DFT results

[DFT (r2SCAN)] amorphous InGaZnO4, O atom (bonded to 2 In and 1 Ga; 3.85 Å from the defect) at an O vacancy (charge +2; the missing O was bonded to 3 In and 1 Ga; nearest metals In at 2.1 Å, Ga at 2.3 Å, In at 2.5 Å, In at 3.0 Å and Ga at 3.3 Å) (remark: not checked against measurements; a learned potential made the glass; includes a lasting rearrangement of the glass; without the cell's charged background, about 0.2 eV higher per unit of positive charge; with the core hole its sign may differ): initial-state O 1s core-level binding energy shift relative to the O average in the defect-free film = -0.45 eV, O 1s binding energy shift in the initial-state approximation, relative to the same atom without the defect = 0.20 eV